Simulation summary

Compound	Symmetry	Case	Functional	Remark	Result
monoclinic ordered Ga0.25In0.75As	P2/m	pressure: 3 GPa	r2SCAN+SOC	-	DOS within ~0.2 eV of EF 0.343 states/eV per atom
Zr2HfN	Immm	on the lattice of Zr2TiN	PBEsol	-	DOS within ~0.2 eV of EF 0.693 states/eV per atom; average Fermi velocity 3.445 10⁵ m/s; Drude plasma energy ħω_p averaged over directions 4.277 eV; ρ0λ averaged over transport directions 12.67 10⁻¹⁶ Ω m²
CaCuGe	P-6m2	-	mBEEF	doubtful: it relaxed to a cell whose proportions differ from the given one's by over 8%	DOS within ~0.2 eV of EF 0.397 states/eV per atom; average Fermi velocity 6.956 10⁵ m/s
cubic RuCuZn2	Fm-3m	-	rMS-RPBEl	-	DOS within ~0.2 eV of EF 0.320 states/eV per atom; average Fermi velocity 5.818 10⁵ m/s
cubic TaNb6Au	Pm-3	-	BLYP	doubtful: the average over energy may be far from the value at the Fermi level itself, and can even change the other way	DOS within ~0.2 eV of EF 1.435 states/eV per atom
ScGe	Cmcm	+4.5% shear strain between [001] and [100]	r2SCAN+SOC	-	DOS within ~0.2 eV of EF 0.473 states/eV per atom; average Fermi velocity 4.705 10⁵ m/s; total energy per atom referenced to zero strain 12.55 meV atom⁻¹; shear stress σs 4.708 GPa
trigonal GeSiCSn	P3m1	pressure: 5 GPa	HSE06	-	DOS within ~0.2 eV of EF 0.013 states/eV per atom
monoclinic TiRhAu	C2/c	in the TiRhCu lattice	PBEsol	-	DOS within ~0.2 eV of EF 0.474 states/eV per atom
tetragonal Ni2CuSn	I4/mmm	(001) biaxial strain, ε = -1%	LDA+SOC	-	DOS within ~0.2 eV of EF 0.541 states/eV per atom; average Fermi velocity 5.314 10⁵ m/s
Ta2W3Ti2	R-3m	-	HSE06	-	DOS within ~0.2 eV of EF 0.899 states/eV per atom
ScZrRuRh	F-43m	-	MS-B86bl	-	DOS within ~0.2 eV of EF 0.342 states/eV per atom; average Fermi velocity 3.874 10⁵ m/s
tetragonal MoVIr2	P4/mmm	-	PBEsol	-	DOS within ~0.2 eV of EF 0.901 states/eV per atom; average Fermi velocity 4.510 10⁵ m/s; VRH shear modulus G 158.5 GPa; modulus of elasticity (Hill average) 407.9 GPa; single-crystal elastic constant C11 612.5 GPa; single-crystal elastic constant C12 93.23 GPa
tetragonal Sc2CuSn	P4/mmm	-	optPBE-vdW	-	DOS within ~0.2 eV of EF 0.876 states/eV per atom; average Fermi velocity 2.521 10⁵ m/s
Ti2CSb	P63/mmc	-	r2SCAN+SOC	-	DOS within ~0.2 eV of EF 0.665 states/eV per atom
tetragonal Mg2Lu2Zr	I4/mmm	-	PBEsol	-	DOS within ~0.2 eV of EF 0.848 states/eV per atom; VRH shear modulus G 33.71 GPa; modulus of elasticity (Hill average) 83.04 GPa; single-crystal elastic constant C11 99.41 GPa; single-crystal elastic constant C12 17.29 GPa; single-crystal elastic constant C13 39.33 GPa
orthorhombic PtTe5	Cmmm	pressure: 1.5 GPa	rVV10	-	DOS within ~0.2 eV of EF 0.361 states/eV per atom
orthorhombic TiIr	Cmmm	+1.5% biaxial strain in (001), no Poisson relaxation	optB86b-vdW	-	DOS within ~0.2 eV of EF 0.816 states/eV per atom; average Fermi velocity 3.444 10⁵ m/s; total energy per atom referenced to zero strain 10.75 meV atom⁻¹; mean in-plane stress (negative in compression) 7.735 GPa
orthorhombic Ta4Au	Fmmm	-	r2SCAN+SOC	-	DOS within ~0.2 eV of EF 0.911 states/eV per atom
hexagonal Ta2WNbP4	P-6m2	-	vdW-DF2	-	DOS within ~0.2 eV of EF 0.349 states/eV per atom
tetragonal Mg2Y3Sc	P4/mmm	uniaxial ε_[100] = +3%, ε⊥ = 0	HSE06	-	DOS within ~0.2 eV of EF 0.997 states/eV per atom
hexagonal barium disilicide (BaSi2)	P63mc	-	PBEsol	-	DOS within ~0.2 eV of EF 0.207 states/eV per atom; free-carrier plasma energy in the ab plane 1.912 eV; bare c-axis plasma frequency ωp,c 1.891 eV; ρ0λ averaged over transport directions 61.73 10⁻¹⁶ Ω m²; ρλ figure of merit for basal-plane transport 62.28 10⁻¹⁶ Ω m²; c-axis resistivity scaling figure of merit (ρ0λ) 60.66 10⁻¹⁶ Ω m²
hexagonal Sc4InC2S	P-6m2	-	v2-sregTM	-	DOS within ~0.2 eV of EF 0.273 states/eV per atom
rhombohedral Au2RuBr6	R-3	in the Ag2RuBr6 lattice	HSE06	-	DOS within ~0.2 eV of EF 0.505 states/eV per atom; degree of spin polarisation around EF -97.17 %; highest spin magnetic moment among all atomic sites 0.835 μ_B
monoclinic Rh3PtGa2	P2/m	-	r2SCAN+SOC	-	DOS within ~0.2 eV of EF 0.653 states/eV per atom